Computed values

triclinic CuWO4 in P-1, no. 2
functional: DFT-PBEsol
bandwidth of the frontier d states: 1.50 eV
largest transfer integral within the frontier d-band manifold: 0.161 eV
effective lattice dimensionality set by the strong intersite hopping amplitudes: 2
spread in frontier d-orbital energies εd: 0.63 eV

KLaVO4 in P4/nmm, no. 129
functional: DFT-PBEsol
bandwidth of the frontier d states: 2.04 eV
largest transfer integral within the frontier d-band manifold: 0.243 eV
effective lattice dimensionality set by the strong intersite hopping amplitudes: 2
spread in frontier d-orbital energies εd: 0.21 eV

Cs2CuHgF6 in I4/mmm, no. 139, bands: r2scan
functional: DFT-r2SCAN
bandwidth of the frontier d states: 0.34 eV
largest transfer integral within the frontier d-band manifold: 0.035 eV
effective lattice dimensionality set by the strong intersite hopping amplitudes: 2
spread in frontier d-orbital energies εd: 0.00 eV

K2CuF4 in Cmce, no. 64, bands: r2scan
functional: DFT-r2SCAN
bandwidth of the frontier d states: 0.50 eV
largest transfer integral within the frontier d-band manifold: 0.071 eV
effective lattice dimensionality set by the strong intersite hopping amplitudes: 1
spread in frontier d-orbital energies εd: 0.00 eV

AgF2 in Cmce, no. 64, bands: r2scan
functional: DFT-r2SCAN
bandwidth of the frontier d states: 1.77 eV
largest transfer integral within the frontier d-band manifold: 0.210 eV
effective lattice dimensionality set by the strong intersite hopping amplitudes: 2
spread in frontier d-orbital energies εd: 0.00 eV

CuMgF4 in P2_1/c, no. 14, bands: r2scan
functional: DFT-r2SCAN
bandwidth of the frontier d states: 0.38 eV
largest transfer integral within the frontier d-band manifold: 0.032 eV
effective lattice dimensionality set by the strong intersite hopping amplitudes: 3
spread in frontier d-orbital energies εd: 0.00 eV

VMoO5 in P4/nmm, no. 129, bands: r2scan
functional: DFT-r2SCAN
bandwidth of the frontier d states: 1.39 eV
largest transfer integral within the frontier d-band manifold: 0.171 eV
effective lattice dimensionality set by the strong intersite hopping amplitudes: 2
spread in frontier d-orbital energies εd: 0.00 eV

Li6Cu2ZnO6 in C2/m
functional: DFT-PBEsol
bandwidth of the frontier d states: 0.97 eV
largest transfer integral within the frontier d-band manifold: 0.077 eV
effective lattice dimensionality set by the strong intersite hopping amplitudes: 2
spread in frontier d-orbital energies εd: 0.00 eV